Simulation summary

InGaZnO₄ with an amorphous structure, O atom (bonded to 1 In and 2 Ga; 3.64 Å from the defect) at an O vacancy (charge +2; the missing O was bonded to 1 In, 2 Ga and 1 Zn; nearest metals Ga at 2.3 Å, In at 2.4 Å, Ga at 2.5 Å, Ga at 2.8 Å and Zn at 2.9 Å) / LAK on r2SCAN geometries (remark: such values missed their lab check; a learned potential made the glass) / nuclear quadrupole coupling constant C_Q of ¹⁷O 4.77 MHz